First-principles data

Task: estimate the HSE06+D3(BJ) result for S-site Br (site 3 of 7) in trigonal Mo3TaS7Se [P3m1] (1/28 substitution).
Answer: substitution energy -0.2 eV

Q: What does HSEsol give for the (100) surface of AgCu2Al [Pmmn] (4.3 Å film) (remark: doubtful: it includes the strain energy of another functional's geometry)?
A: The specific surface energy is 1.3 J/m2.

Task: estimate the DFT (LDA) result for CsCl-type TmCd [Pm-3m].
Answer: density of states within about 0.2 eV of the Fermi energy 3.944 states/eV per atom, Fermi velocity averaged over the Fermi surface 0.950 10⁵ m/s, spin polarization P close to the Fermi level -85.03 % and largest on-site spin moment 1.347 μ_B

Q: What does DFT-PBEsol give for the (11-20) surface of YInSnBr6 [P312] (3.7 Å film)?
A: The valence band maximum below the vacuum level is 6.1 eV.

Q: What does r2SCAN+SOC give for orthorhombic Cu4In3Bi intermetallic [Pmm2]?
A: The density of states within about 0.4 eV of the Fermi energy is 0.365 states/eV per atom.

Task: estimate the DFT (r2SCAN) result for the (10-10) face of hexagonal Hf3Ti2In3 intermetallic [P6_3/mcm] (14.2-Å-thick slab).
Answer: specific surface energy 1.7 J/m2

Q: What does hybrid DFT (HSE06) give for CuAgCd4Ga2Se8 [Pm]?
A: The ΔHf is -0.7 eV/atom.

Q: What does DFT (r2SCAN) give for Co substituting for Zn in wurtzite ZnO [P63mc] (1 in 24)?
A: The substitution energy is 1.1 eV.

Q: What does r2SCAN+SOC give for Mo substituting for Nb (14-fold site) in Ta4Nb3V [P4/mmm] (1 in 12)?
A: The density of states within about 0.4 eV of the Fermi energy is 1.350 states/eV per atom.

Task: estimate the DFT-PBEsol result for CeNiSb2 [P4/nmm].
Answer: a-axis lattice constant 4.331 Å, unit-cell parameter c 9.350 Å, ρ 8.376 g/cm3, mean nearest-neighbour distance 2.813 Å and minimum interatomic distance 2.554 Å

Q: What does DFT-PBEsol give for a neutral Mg vacancy (next to 3 Ga, 3 In and 8 Mg) in trigonal Mg7In2Ga intermetallic [P3m1] (pure-element reservoirs, 40-atom supercell)?
A: The defect formation energy is 0.0 eV.

Q: What does DFT (r2SCAN) give for the (100) face of tetragonal Ni4Cu5 intermetallic [I4/mmm] (11.2-Å-thick slab)?
A: The density of states within about 0.2 eV of the Fermi energy is 0.680 states/eV per atom, the spin polarization P close to the Fermi level is -46.26 % and the largest on-site spin moment is 0.880 μ_B.

Task: estimate the DFT (r2SCAN) result for Rb-site Ba (next to 2 Br and 4 Cl) in tetragonal ordered RbCl0.75Br0.25 [I4/mmm] (1/16 substitution).
Answer: substitution energy 0.8 eV

Measurements on Cu2ZnGeS4 (I-42m) find a band gap of 2.25 eV (stannite, 300 K, direct).
Task: estimate the hybrid DFT (HSE06) result for stannite Cu2ZnGeS4 [I-42m].
Answer: computed largest eigenvalue gap in the neighborhood of the Fermi level 1.703 eV and computed highest occupied to lowest unoccupied eigenvalue gap 1.703 eV

Q: What does MACE-MPA-0 (machine-learned potential) give for the (110) face of tetragonal RuNi4Al5 intermetallic [P4/m] (13.6-Å-thick slab)?
A: The specific surface energy is 2.1 J/m2.

Measurements on undoped KTaO3 (perovskite, Pm-3m) find a band gap of 3.5 eV.
Q: What does LAK give for Ta-site As in cubic potassium metatantalate (1/8 substitution)?
A: The computed largest eigenvalue gap in the neighborhood of the Fermi level is 2.316 eV and the computed highest occupied to lowest unoccupied eigenvalue gap is 2.316 eV.

Q: What does DFT (r2SCAN) give for Se substituting for O in Li2CuO2 [C2/m] (1 in 12)?
A: The substitution energy is 3.8 eV.

Q: What does hybrid DFT (HSE06) give for Te substituting for S (site 3 of 3) in Ba3Ti2S7 [I4/mmm] (1 in 14) (remark: doubtful: the run may have ended in a false, metastable or unconverged electronic or spin state)?
A: The computed highest occupied to lowest unoccupied eigenvalue gap is 0.132 eV.

Task: estimate the DFT-PBEsol result for a (0001)-oriented slab of Mg4PdZn2 intermetallic (ca. 7 Å thick, in the ordered crystal's own setting, outermost Mg sites occupied by Cd).
Answer: mean nearest-neighbour distance 2.740 Å, thickness t measured between outermost atomic centres 5.457 Å and nearest-neighbour separation between a substitutional atom and the host film 2.727 Å

Task: estimate the SCAN+rVV10 result for neutral interstitial As in orthorhombic GaBa2AsP [Pmmn] (30 atoms/cell).
Answer: density of states within about 0.4 eV of the Fermi energy 0.311 states/eV per atom

Task: estimate the hybrid DFT (HSE06) result for the (010) face of orthorhombic AgScTe2O8 [Cmmm] (3.6-Å-thick slab).
Answer: computed bandgap 1.3 eV

Q: What does hybrid DFT (HSE06) give for Cr substituting for W in Ta2WMn [Fm-3m] (12.5% Cr)?
A: The density of states within about 0.4 eV of the Fermi energy is 0.631 states/eV per atom.

Task: estimate the BEEF-vdW result for the (110) face of tetragonal MnCo5Ga4 intermetallic [P4/mmm] (8.0-Å-thick slab).
Answer: density of states within about 0.2 eV of the Fermi energy 0.872 states/eV per atom, spin polarization P close to the Fermi level 14.50 % and largest on-site spin moment 3.347 μ_B

Q: What does DFT-PBEsol give for monoclinic Au7Cd2Ag intermetallic [Cm]?
A: The density of states within about 0.4 eV of the Fermi energy is 0.285 states/eV per atom and the mixing energy relative to Au7Ag3 and Au7Cd3 in the C2/m structure is -9.264 meV/atom.

Q: What does DFT-PBEsol give for neutral antisite Zn on the Hg sublattice (site 2 of 3) in orthorhombic Zn3Hg3Se2Te4 [Pmm2] (pure-element reservoirs, 24-atom supercell)?
A: The defect formation energy is -0.7 eV.

Task: estimate the r2SCAN+D4 result for a neutral Na-on-Al antisite in Na2H4AlO4Cl [P4/nmm] (48-atom cell, from the pure elements).
Answer: defect formation energy 9.7 eV

Q: What does DFT-PBEsol give for AuAg4In [Cmmm]?
A: The density of states within about 0.2 eV of the Fermi energy is 0.287 states/eV per atom, the G_Hill is 29.97 GPa, the E_VRH is 82.83 GPa, the Poisson's ratio (Voigt–Reuss–Hill average) is 0.382, the longitudinal sound velocity vl (polycrystalline) is 3.646 km/s and the isotropic aggregate VS is 1.593 km/s.

Q: What does DFT-PBEsol give for tetragonal ordered In0.2Al0.8Sb [I-4]?
A: The volume per atom is 30 Å³ per atom.

Task: estimate the hybrid DFT (HSE06) result for the (101) face of tetragonal iridium(IV) oxide [P4_2/mnm] (7.7-Å-thick slab).
Answer: density of states within about 0.2 eV of the Fermi energy 0.302 states/eV per atom

Task: estimate the DFT (r2SCAN) result for trigonal Ir5Rh2Co7 intermetallic [P3m1].
Answer: density of states within about 0.4 eV of the Fermi energy 0.943 states/eV per atom, spin polarization P close to the Fermi level -28.29 % and largest on-site spin moment 2.100 μ_B

Task: estimate the hybrid DFT (HSE06) result for monoclinic ZnN6 (zinc nitride) [C2].
Answer: computed largest eigenvalue gap in the neighborhood of the Fermi level 5.256 eV and computed highest occupied to lowest unoccupied eigenvalue gap 5.256 eV

Task: estimate the r2SCAN+SOC result for Zn substituting for Ga in Zr3GaN2 [P63/mmc] (1 in 6) (remark: doubtful: it includes the strain energy of another functional's geometry).
Answer: substitution energy 1.0 eV